clean Pt(111), ordered monolayer of the phosphonic acid C8H19O3P (R-PO(OH)2 → RPO3H* + ½ H2, R = octyl), Γ = 3.75 molecules nm⁻², 1/cell by rev-vdW-DF2 (remark: not checked against measurements) → energy change per molecule on reaction of the gas with the uncoated surface (negative if energy is released) -1.44 eV, reaction energy per unit area relative to the uncoated surface and gas-phase molecules (negative = favorable) -5.4 eV/nm², substrate work function before coating 5.99 eV
pristine RuAl(110), ordered monolayer of the sulfonic acid C6H6O3S (R-SO3H → RSO3* + ½ H2, R = phenyl), Γ = 3.19 molecules nm⁻², 2/cell by optB88-vdW on rev-vdW-DF2 geometries (remark: not checked against measurements; r2SCAN+rVV10's magnetism here may be an artefact; a ring has leant over, and binds through its carbons) → energy change per molecule on reaction of the gas with the uncoated surface (negative if energy is released) -2.10 eV
uncovered (110) surface of SnO2 with the rutile structure, ordered monolayer of the sulfonic acid C12H26O3S (R-SO3H → RSO3* + H*, R = dodecyl, H* on a surface anion), Γ = 2.33 molecules nm⁻², 1/cell by optB88-vdW on rev-vdW-DF2 geometries (remark: not checked against measurements; sensitive to the slab's thickness) → energy change per molecule on reaction of the gas with the uncoated surface (negative if energy is released) -4.33 eV
bare Rh(111), ordered monolayer of the carboxylic acid C12H22O2 (R-COOH → RCOO* + ½ H2, R = undec-10-enyl), 4.02 molecules per nm², 1 per cell by BEEF-vdW on rev-vdW-DF2 geometries (remark: not checked against measurements) → energy change per molecule on reaction of the gas with the uncoated surface (negative if energy is released) -1.26 eV, substrate work function before coating 5.36 eV
clean Ag(111), ordered monolayer of the carboxylic acid C7HF5O2 (R-COOH → RCOO* + ½ H2, R = pentafluorophenyl), Γ = 3.97 molecules nm⁻², 2/cell by rev-vdW-DF2 (remark: not checked against measurements) → energy change per molecule on reaction of the gas with the uncoated surface (negative if energy is released) -0.75 eV, reaction energy per unit area relative to the uncoated surface and gas-phase molecules (negative = favorable) -3.0 eV/nm², substrate work function before coating 4.78 eV
pristine GaN(10-10), ordered monolayer of the amine C10H6F17N (R-NH2 → RNH2*, R = 1H,1H,2H,2H-perfluorodecyl), Γ = 2.43 molecules nm⁻², 2/cell by BEEF-vdW on rev-vdW-DF2 geometries (remark: not checked against measurements; protons moved, so the layer isn't quite the equation's product) → energy change per molecule on reaction of the gas with the uncoated surface (negative if energy is released) -2.69 eV
unpassivated (10-10) face of wurtzite ZnO, ordered monolayer of the amine C18H39N (R-NH2 → RNH2*, R = octadecyl), Γ = 3.98 molecules nm⁻², 2/cell by rev-vdW-DF2 (remark: not checked against measurements) → energy change per molecule on reaction of the gas with the uncoated surface (negative if energy is released) -2.83 eV, reaction energy per unit area relative to the uncoated surface and gas-phase molecules (negative = favorable) -11.2 eV/nm²
clean Ir(111), ordered monolayer of the amine C18H39N (R-NH2 → RNH2*, R = octadecyl), Γ = 5.24 molecules nm⁻², 1/cell by BEEF-vdW on rev-vdW-DF2 geometries (remark: not checked against measurements; a thicker slab probably binds a little more strongly) → energy change per molecule on reaction of the gas with the uncoated surface (negative if energy is released) -1.91 eV
pristine AlN(10-10), ordered monolayer of the thiol C10H5F17S (R-SH → RS* + H*, R = 1H,1H,2H,2H-perfluorodecyl, H* on a surface anion), Γ = 2.59 molecules nm⁻², 2/cell by optB88-vdW on rev-vdW-DF2 geometries (remark: not checked against measurements; a packing with broken molecules is lower, so the layer may not last) → energy change per molecule on reaction of the gas with the uncoated surface (negative if energy is released) -4.15 eV
pristine TiN(100), ordered monolayer of the sulfonic acid C6H6O3S (R-SO3H → RSO3* + ½ H2, R = phenyl), Γ = 3.74 molecules nm⁻², 1/cell by rev-vdW-DF2 (remark: not checked against measurements) → energy change per molecule on reaction of the gas with the uncoated surface (negative if energy is released) -2.82 eV, reaction energy per unit area relative to the uncoated surface and gas-phase molecules (negative = favorable) -10.5 eV/nm², substrate work function before coating 3.20 eV
bare anatase TiO2(101) slab, ordered monolayer of the carboxylic acid C12H24O3 (R-COOH → RCOO* + H*, R = 11-hydroxyundecyl, H* on a surface anion), Γ = 2.58 molecules nm⁻², 1/cell by optB88-vdW on rev-vdW-DF2 geometries (remark: not checked against measurements) → energy change per molecule on reaction of the gas with the uncoated surface (negative if energy is released) -2.72 eV
bare monoclinic HfO2(-111), ordered monolayer of the carboxylic acid C8H8O2 (R-COOH → RCOO* + H*, R = benzyl, H* on a surface anion), 2.29 molecules per nm², 1 per cell by rev-vdW-DF2 (remark: not checked against measurements) → energy change per molecule on reaction of the gas with the uncoated surface (negative if energy is released) -3.11 eV, reaction energy per unit area relative to the uncoated surface and gas-phase molecules (negative = favorable) -7.1 eV/nm²
bare Ta(110), ordered monolayer of the thiol C18H38S (R-SH → RS* + ½ H2, R = octadecyl), 3.72 molecules per nm², 2 per cell by optB88-vdW on rev-vdW-DF2 geometries (remark: not checked against measurements) → energy change per molecule on reaction of the gas with the uncoated surface (negative if energy is released) -4.80 eV
OH-terminated 4H-SiC(0001), one OH per outermost Si atom, ordered monolayer of the silanetriol C12H12O3Si (O-H* + R-Si(OH)3 → O-Si(OH)2R* + H2O, R = biphenyl-4-yl), Γ = 3.49 molecules nm⁻², 2/cell by rev-vdW-DF2 (remark: not checked against measurements; on the hexagonally stacked one of this polytype's two terraces; the silanes aren't cross-linked) → energy change per molecule on reaction of the gas with the uncoated surface (negative if energy is released) -0.95 eV, reaction energy per unit area relative to the uncoated surface and gas-phase molecules (negative = favorable) -3.3 eV/nm²